DFT results

rhenium (Re) in P63/mmc, unsupported (10-10) film with a thickness of 0.72 nm, made, 6 atomic layers thick, both Re surface layers 0.80 Å above the subsurface layer as cut, current in the [0001] direction at 300 K
functional: PBEsol on rescaled r2SCAN geometries
remark: not checked against measurements
conductance per unit width in the ballistic limit: 10.1 G₀/nm
specific ballistic conductance Gb/A: 1.10 ×10¹⁵ S/m²
ballistic conductance per unit area relative to bulk: 0.715
conductivity ratio σ/σ_bulk assuming equal, constant relaxation times: 0.409

rhodium (Rh) in Fm-3m, unsupported (100) film with a thickness of 1.14 nm, made, 6-atomic-layer slab, ordered Cl adsorption on the top side at a coverage of 6.9 × 10¹⁴ atoms/cm², conduction along [011] at 300 K
functional: DFT (r2SCAN)
remark: not checked against measurements; magnetic here, unlike the bulk, perhaps spuriously; functionals differ widely on its moments
conductance per unit width in the ballistic limit: 18.8 G₀/nm
specific ballistic conductance Gb/A: 1.28 ×10¹⁵ S/m²
ballistic conductance per unit area relative to bulk: 0.552
conductivity ratio σ/σ_bulk assuming equal, constant relaxation times: 0.372
percentage of ballistic conductance carried by majority-spin electrons: 53 %
ballistic conductance ratio G/G_clean (same crystallographic direction): 0.693

triniobium aluminide (Nb3Al) in Pm-3n, unsupported (100) film with a thickness of 1.5 nm, made, 11-layer slab, Al/Nb-terminated on both sides, transport along the lower-conductivity in-plane <100> direction at 300 K
functional: RPBE on rescaled r2SCAN geometries
remark: not checked against measurements; functionals differ widely on its moments
ballistic-limit G/W (chemical potential shift Δμ = -0.2 eV): 7.99 G₀/nm
ballistic-limit G/W (chemical potential shift Δμ = -0.1 eV): 7.49 G₀/nm
ballistic-limit G/W (chemical potential shift Δμ = +0.1 eV): 6.44 G₀/nm
ballistic-limit G/W (chemical potential shift Δμ = +0.2 eV): 6.38 G₀/nm

Al3Ir in P63/mmc, unsupported (10-10) film with a thickness of 0.83 nm, made, 7 atomic layers, Al-terminated on both sides, T = 300 K, transport along [1-210]
functional: DFT (r2SCAN)
remark: not checked against measurements
ballistic-limit G/W (chemical potential shift Δμ = -0.2 eV): 4.51 G₀/nm
ballistic-limit G/W (chemical potential shift Δμ = -0.1 eV): 4.34 G₀/nm
ballistic-limit G/W (chemical potential shift Δμ = +0.1 eV): 3.10 G₀/nm
ballistic-limit G/W (chemical potential shift Δμ = +0.2 eV): 3.26 G₀/nm

Cu2Al3 in P-3m1, unsupported (11-20) film with a thickness of 1.23 nm, made, 6-layer slab at 300 K, current in the [0001] direction
functional: PBEsol on rescaled r2SCAN geometries
remark: not checked against measurements
conductance per unit width in the ballistic limit: 8.35 G₀/nm
specific ballistic conductance Gb/A: 0.527 ×10¹⁵ S/m²
ballistic conductance per unit area relative to bulk: 0.920
conductivity ratio σ/σ_bulk assuming equal, constant relaxation times: 0.797

Pt2Al3 in P-3m1, unsupported (01-12) film with a thickness of 0.42 nm, made, 6-layer slab at 300 K, current in the [2-1-10] direction
functional: PBEsol + non-self-consistent spin-orbit coupling on rescaled r2SCAN geometries
remark: not checked against measurements
ballistic-limit G/W (chemical potential shift Δμ = -0.2 eV): 4.12 G₀/nm
ballistic-limit G/W (chemical potential shift Δμ = -0.1 eV): 4.14 G₀/nm
ballistic-limit G/W (chemical potential shift Δμ = +0.1 eV): 2.53 G₀/nm
ballistic-limit G/W (chemical potential shift Δμ = +0.2 eV): 2.30 G₀/nm

OsAl in Pm-3m, unsupported (100) film with a thickness of 3.15 nm, made, 21 atomic layers, Al-terminated on both sides, T = 300 K, transport along [010]
functional: PBEsol + non-self-consistent spin-orbit coupling on rescaled r2SCAN geometries
remark: not checked against measurements
conductance per unit width in the ballistic limit: 41.7 G₀/nm
specific ballistic conductance Gb/A: 1.03 ×10¹⁵ S/m²
ballistic conductance per unit area relative to bulk: 0.847
conductivity ratio σ/σ_bulk assuming equal, constant relaxation times: 0.782

tantalum nitride (TaN) in Fm-3m, unsupported (110) film with a thickness of 1.09 nm, made, 7-layer slab at 300 K, current in the [001] direction
functional: DFT (r2SCAN)
remark: not checked against measurements; magnetic here, unlike the bulk, perhaps spuriously
conductance per unit width in the ballistic limit: 10.8 G₀/nm
specific ballistic conductance Gb/A: 0.768 ×10¹⁵ S/m²
ballistic conductance per unit area relative to bulk: 0.517
conductivity ratio σ/σ_bulk assuming equal, constant relaxation times: 0.271
percentage of ballistic conductance carried by majority-spin electrons: 49 %

ScAl in Pm-3m, free-standing 3.02 nm thick (111) film, 31 atomic layers, both faces Al-terminated, 300 K, current along [1-21]
functional: RPBE on rescaled r2SCAN geometries
remark: not checked against measurements
conductance per unit width in the ballistic limit: 9.62 G₀/nm
specific ballistic conductance Gb/A: 0.244 ×10¹⁵ S/m²
ballistic conductance per unit area relative to bulk: 0.637
conductivity ratio σ/σ_bulk assuming equal, constant relaxation times: 0.437

cobalt disilicide (CoSi2) in Fm-3m, unsupported (110) film with a thickness of 1.13 nm, made, 6-atomic-layer slab, ordered H adsorption on the top side at a coverage of 5 × 10¹⁴ atoms/cm², conduction along [1-10] at 300 K
functional: PBEsol on rescaled r2SCAN geometries
remark: not checked against measurements
ballistic-limit G/W (chemical potential shift Δμ = -0.2 eV): 8.35 G₀/nm
ballistic-limit G/W (chemical potential shift Δμ = -0.1 eV): 9.21 G₀/nm
ballistic-limit G/W (chemical potential shift Δμ = +0.1 eV): 9.77 G₀/nm
ballistic-limit G/W (chemical potential shift Δμ = +0.2 eV): 8.64 G₀/nm

Al3Hf in I4/mmm, unsupported (101) film with a thickness of 0.81 nm, made, Al3Ti-type (D022), 9 atomic planes, Al termination on both sides, truncated 0.90 Å above the next Al layer, 300 K, transport direction [010]
functional: PBEsol on rescaled r2SCAN geometries
remark: not checked against measurements; partly reconstructed from the ideal cut
conductance per unit width in the ballistic limit: 3.58 G₀/nm
specific ballistic conductance Gb/A: 0.344 ×10¹⁵ S/m²
ballistic conductance per unit area relative to bulk: 0.661
conductivity ratio σ/σ_bulk assuming equal, constant relaxation times: 0.563

molybdenum (Mo) in Im-3m, unsupported (111) film with a thickness of 1.18 nm, made, 13-atomic-layer slab, ordered F adsorption on the top side at a coverage of 5.8 × 10¹⁴ atoms/cm², conduction along [10-1] at 300 K
functional: PBEsol on rescaled r2SCAN geometries
remark: not checked against measurements
conductance per unit width in the ballistic limit: 6.67 G₀/nm
specific ballistic conductance Gb/A: 0.440 ×10¹⁵ S/m²
ballistic conductance per unit area relative to bulk: 0.356
conductivity ratio σ/σ_bulk assuming equal, constant relaxation times: 0.109
ballistic conductance ratio G/G_clean (same crystallographic direction): 0.835

niobium phosphide (NbP) in I41md, unsupported (100) film with a thickness of 1.84 nm, made, 11-layer slab at 300 K, current in the [001] direction
functional: RPBE on rescaled r2SCAN geometries
remark: not checked against measurements; functionals differ widely on its moments; very sensitive to the Fermi level; another spin state competes
ballistic-limit G/W (chemical potential shift Δμ = -0.2 eV): 2.32 G₀/nm
ballistic-limit G/W (chemical potential shift Δμ = -0.1 eV): 2.40 G₀/nm
ballistic-limit G/W (chemical potential shift Δμ = +0.1 eV): 2.65 G₀/nm
ballistic-limit G/W (chemical potential shift Δμ = +0.2 eV): 3.72 G₀/nm

MoP in P-6m2, free-standing 0.84 nm thick (10-10) film, 6 atomic layers, unlike faces with the top one P-terminated, with 9.7 O atoms/nm² adsorbed in an ordered layer on the top face, 300 K, current along [1-210]
functional: PBEsol + non-self-consistent spin-orbit coupling on rescaled r2SCAN geometries
remark: not checked against measurements
ballistic-limit G/W (chemical potential shift Δμ = -0.2 eV): 5.65 G₀/nm
ballistic-limit G/W (chemical potential shift Δμ = -0.1 eV): 5.97 G₀/nm
ballistic-limit G/W (chemical potential shift Δμ = +0.1 eV): 6.01 G₀/nm
ballistic-limit G/W (chemical potential shift Δμ = +0.2 eV): 5.74 G₀/nm

copper dialuminide (CuAl2) in I4/mcm, unsupported (101) film with a thickness of 0.75 nm, made, 12-atomic-layer slab, both surfaces Al-terminated, unrelaxed spacing of 0.34 Å to the subsurface Cu layer, ordered F adlayer (4.3 atoms/nm²) on the top surface, T = 300 K, transport along [1-1-1]
functional: DFT (r2SCAN)
remark: not checked against measurements
ballistic-limit G/W (chemical potential shift Δμ = -0.2 eV): 4.72 G₀/nm
ballistic-limit G/W (chemical potential shift Δμ = -0.1 eV): 5.23 G₀/nm
ballistic-limit G/W (chemical potential shift Δμ = +0.1 eV): 4.75 G₀/nm
ballistic-limit G/W (chemical potential shift Δμ = +0.2 eV): 4.15 G₀/nm

tungsten carbide (WC) in P-6m2, unsupported (0001) film with a thickness of 0.71 nm, made, 5 atomic layers, W-terminated on both sides, ordered N adlayer of 6.8 atoms/nm² on the top surface, T = 300 K, transport along [1-100]
functional: PBEsol on rescaled r2SCAN geometries
remark: not checked against measurements
conductance per unit width in the ballistic limit: 6.27 G₀/nm
specific ballistic conductance Gb/A: 0.687 ×10¹⁵ S/m²
ballistic conductance per unit area relative to bulk: 2.27
conductivity ratio σ/σ_bulk assuming equal, constant relaxation times: 2.00
ballistic conductance ratio G/G_clean (same crystallographic direction): 1.10